Q: What does HSE06 give for sulfur replacing oxygen (S(O)) in monoclinic HfO2 (#14) (charge +1, spin 1/2, on the O site with 3 Hf at a mean 2.08 Å, about C1 symmetry, nucleus: Hf with 6 O at 2.06 to 2.17 Å and 1 S at 2.44 Å, 2.44 Å from the atom with the most spin) (remark: this charge is never the stable one; the isotropic part lacks core polarization)?
A: The isotropic ¹⁷⁷Hf hyperfine coupling a is -13.9 MHz and the axial ¹⁷⁷Hf hyperfine coupling b (A∥ = a + 2b) is -0.72 MHz.